First-principles data

We ran DFT (r2SCAN) on an O atom (bonded to 1 In and 2 Zn; to 2 In and 2 Zn without the defect; 3.05 Å from the defect) at an O vacancy (charge +2; the missing O was bonded to 2 In and 2 Zn; nearest metals Zn at 2.1 Å, In at 2.3 Å, Zn at 2.5 Å, In at 3.0 Å and In at 3.6 Å) in non-crystalline In-Zn oxide of metal composition In:Zn = 1:1 (remark: not checked against measurements; a learned potential made the glass; includes a lasting rearrangement of the glass; without the cell's charged background, about 0.2 eV higher per unit of positive charge; with the core hole its sign may differ) and found that its ΔEB(O 1s, initial state) with respect to the pristine-film O average is 0.53 eV and its initial-state O 1s core-level shift (CLS) from the same atom's binding energy in the pristine structure is 0.31 eV.
When the surface reaction Si2H6(ads) → 2 SiH3(ads) on Mo(321) with N(CH3)2 preadsorbed at a coverage of 3.6 nm⁻² (1.11 nm² cell) is calculated with RPBE//rev-vdW-DF2 (remark: the layer rearranges into a higher form than its reference, and a lower one may exist; getting through the layer probably has a higher barrier; only an estimate, as no saddle converged), the ETS relative to the gas-phase reactant is 1.91 eV.
When the reaction TaH(NH3)Cp2* → TaHCp2* + NH3* on N-terminated ε-TaN(10-11) is calculated with RPBE//rev-vdW-DF2 (remark: this method puts whole depositions too far uphill; an adsorbate's ring lies on the surface, and has nearly left its metal), the reaction energy at infinite separation of the adsorbed species is -1.45 eV.
When a C atom (bonded to H and 2 C, and to 2 Co of the surface) of intact adsorbed CoCp2 on clean Co(0001) (coverage 1.19 per nm²) is calculated with r2SCAN on r2SCAN+rVV10 geometries (remark: partly dissociated, with a bond stretched by over 18%; at best metastable, as a reacted form is lower), the Bader atomic charge q(C) in the electronic ground state is -0.25 e, the net Bader charge of the core-ionized carbon atom, core-hole charge included is -1.23 e and the adsorbate's uptake of Bader electrons in response to core ionisation (overstates the charge transfer) is 0.79.
We ran DFT (r2SCAN) on P on Te's site next to interstitial H in zinc-blende CdTe (F-43m) (charge 0, C3v symmetry, local vibrational mode: the 3rd highest of 4, 2-fold degenerate) (remark: the structure may be metastable in r2SCAN) and found that its fraction of the mode's kinetic energy localized on the defect's P atom is 0.81, its fraction of the mode's kinetic energy localized on the defect's H atom is 0.07, its fraction of the mode's kinetic energy on a Cd atom 2.54 Å from the defect's P atom (largest fraction among 3 such atoms) is 0.04, its fraction of the mode's kinetic energy on a Cd atom 2.54 Å from the defect's P atom (2nd largest fraction among 3 such atoms) is 0.04 and its 3rd largest fractional contribution to the mode kinetic energy among the 3 Cd neighbors 2.54 Å away from the P of the defect is 0.04.
We ran harmonic transition-state theory on optB88-vdW//rev-vdW-DF2 on the surface reaction CH3CH2CH2_ads → CH3CH2CH_ads + H_ads on tetragonal MoSi2(110) terminated by both Mo and Si atoms (remark: the same calculation in rev-vdW-DF2 missed its lab check on barriers) and found that its base-10 logarithm of the forward reaction rate constant in s⁻¹ at 200 °C is 7.3, its base-10 logarithm of the forward reaction rate constant in s⁻¹ at 300 °C is 8.3, its base-10 logarithm of the forward reaction rate constant in s⁻¹ at 400 °C is 9.1 and its log10 kb (s⁻¹ per site, unit coverages) at 300 °C is 7.0.
We ran DFT (PBEsol) on Re_5 cluster on the clean W-terminated WC(0001) surface (unreacted with the surface) (remark: the same calculation in r2SCAN+rVV10 missed its lab check) and found that its E_upright/heaped − E_flat is 1.21 eV.
We ran rev-vdW-DF2//r2SCAN+rVV10 on the reaction HF(g) → HF(surface, split or whole) on initially bare monoclinic WO3(001), after adsorbing 3.7 HF per nm² (1.08 nm² cell) (remark: not checked against measurements) and found that its mean ΔE_rxn from zero up to this coverage is -0.85 eV and its coverage-averaged reaction energy, 2.8 nm⁻² → this coverage is -0.88 eV.